At the r2SCAN on r2SCAN+rVV10 geometries level, a surface O atom (bonded to H and Hf, and to Hf of the adsorbate; accepting an H bond from O; 2.1 Å below the adsorbate-free surface's top heavy atom) beside the adsorbed product of the step O-Hf(NMe2)3* + H2O → O-Hf(NMe2)2(OH)* + HNMe2 (earlier: Hf(NMe2)4 binds at O-H and loses NMe2 as HNMe2) on HfO2 (amorphous, 6.7 surface OH per nm²) (coverage 0.84 per nm²) (remark: one small patch, and a learned potential made the glass; the product may have lower forms) shows a Bader charge on O in the ground state of -1.31 e and an O Bader charge (core-hole state, incl. hole charge) of -0.87 e.